Calculated properties

Fe₃CoPtNi (010) in Amm2, 7.4 Å film / MACE-MPA-0 (machine-learned potential) / surface energy: 2.20 J/m2